Simulation summary

r²SCAN+rVV10 run on Au3SeF (P-1) finished: atomic volume = 19 A^3/atom
PET-MAD, harmonic, on a structure that the potential relaxed and DFT didn't run on Ca4AuSb3 (I-42d) finished: frequency of the softest zone-centre optic mode with a machine-learning interatomic potential (negative when imaginary) = -14 cm-1, highest zone-centre mode wavenumber from an ML force field neglecting LO/TO splitting = 244 cm-1, lowest phonon frequency at cell-doubling wavevectors from a machine-learning potential (negative if imaginary) = -5 cm-1, frequency of the most unstable phonon mode with a machine-learned interatomic potential (negative, or 0 if all modes are stable) = -14 cm-1, highest phonon frequency from a machine-learned interatomic potential = 244 cm-1
r²SCAN+U run on TlNiInI6 (P-1) finished: maximum magnetic moment on an individual atom = 1.54 μ_B, μ_0M_s = 0.00 T, energy by which FM order is favored over the best competing order = -1 meV per magnetic atom
r²SCAN+rVV10 run on Zn2SnSb2 (40-1) (C2/m) finished: workfunction = 4.7 eV
r²SCAN+rVV10 run on In2CrTe6 (P2/m) finished: atomic volume = 32 A^3/atom
DFT-HSE06 run on LiFeSiO4 (C2221) finished: calculated band-gap energy = 4.5 eV
DFT-r2SCAN run on BaSiBi2 (P21) finished: atomic volume = 35 A^3/atom
DFT-r2SCAN run on Ti3SiC (Pnma), spin polarisation off finished: ΔHf = -0.9 eV per atom
r²SCAN+rVV10 run on GdNbSiN4 (Cc) finished: density ρ = 5.46 g/cm3, E_hull (compound itself excluded from the hull) = 97 meV atom⁻¹, crystal binding energy relative to isolated atoms = 6.41 eV per atom
r²SCAN+rVV10 run on AgAu2BiO (I4/mmm) finished: ΔHf = -0.3 eV per atom
r²SCAN+rVV10 run on Cr2Si (I4/mmm) finished: atomic volume = 12 A^3/atom
DFT-r2SCAN run on Zn2WO5 (C2/c) finished: ΔHf = -2.0 eV per atom
DFT-r2SCAN run on Nb3Si2 (P4/mbm), no spin finished: atomic volume = 16 A^3/atom
DFT-r2SCAN run on SrCaTi2O6 (Cmcm) finished: atomic volume = 12 A^3/atom
r²SCAN+U+rVV10 run on MnB2O4 (Pbcn) finished: modulus of elasticity in shear = 33 GPa, Young's modulus = 88 GPa
DFT-r2SCAN run on Sc2WO5 (P21/c) finished: ΔHf = -3.2 eV per atom
DFT-r2SCAN run on GaTi3N4 (R-3m) finished: density ρ = 5.88 g/cm3, E_hull (compound itself excluded from the hull) = 174 meV atom⁻¹, crystal binding energy relative to isolated atoms = 5.95 eV per atom, D(EF) = 0.38 per eV per atom
DFT-r2SCAN run on manganese diselenide (Pnnm) finished: ΔHf = -0.6 eV per atom; vs experiment: MnSe2 (Pa-3): formation enthalpy = -180.5 kJ/mol, or -0.6236 eV/atom (single crystal, 298.15 K, recalculated from 630-760 K with estimated heat capacity, emf)
DFT-r2SCAN run on CaLa3Mg5 (Immm) finished: ΔHf = -0.1 eV per atom
r²SCAN+U run on Na2CuSiO4 (P42/m) finished: atomic volume = 12 A^3/atom
DFT-r2SCAN run on magnesium orthogermanate (Fd-3m) finished: ΔHf = -2.6 eV per atom
DFT-r2SCAN run on Ba2Mg3O5 (C2/m) finished: atomic volume = 14 A^3/atom
r²SCAN+rVV10 run on Co2NbMoS6 (C2/m) finished: density ρ = 5.07 g/cm3, E_hull (compound itself excluded from the hull) = 28 meV atom⁻¹, crystal binding energy relative to isolated atoms = 5.00 eV per atom, D(EF) = 0.20 per eV per atom
DFT-r2SCAN run on Zr3Mo2Co2Si2 (P4/nmm) finished: density ρ = 7.21 g/cm3, E_hull (compound itself excluded from the hull) = 129 meV atom⁻¹, crystal binding energy relative to isolated atoms = 5.70 eV per atom, D(EF) = 0.58 per eV per atom